Simulation summary

Task: estimate the DFT-LDA result for C2H6N10S2 [P-1].
Answer: electron band mass 2.62 m₀

Task: estimate the rev-vdW-DF2 result for C14H8O2 [P21/c].
Answer: electron band mass 3.36 m₀

Task: estimate the r2SCAN meta-GGA result for BaLaNSe [#29].
Answer: electron band mass 0.51 m₀

Q: What does DFT (PBEsol) give for InAlPAs [#156] (+1.5% uniaxial deformation along [1-100])?
A: The electron band mass is 0.10 m₀.

Q: What does rev-vdW-DF2 give for ScSeF [#12] (remark: doubtful)?
A: The electron band mass is 0.97 m₀.

Task: estimate the DFT-LDA result for CO2 [#60] (at p = 1 GPa).
Answer: electron band mass 1.12 m₀

Task: estimate the HSE06 hybrid DFT result for MgAgScSe3 [#8] (remark: doubtful).
Answer: electron band mass 0.33 m₀

Q: What does SCAN+rVV10 give for Mg2CdZnS4 [P3m1]?
A: The electron band mass is 0.24 m₀.

Task: estimate the LAK result for BaGa2P2O7 [#155] (remark: doubtful: the cell's symmetry or starting geometry may have kept it from a lower structure).
Answer: electron band mass 8.38 m₀

Q: What does EV93 give for C10H10Br2N2 [#2] (at p = 2 GPa)?
A: The electron band mass is 2.13 m₀.

Q: What does WC give for CrGaB2O6 [R-3] (+2.25% uniaxial strain along [0001]) (remark: doubtful)?
A: The electron band mass is 3.96 m₀.

Q: What does r2SCAN meta-GGA give for LaBiIn2O6 [#187]?
A: The electron band mass is 0.51 m₀.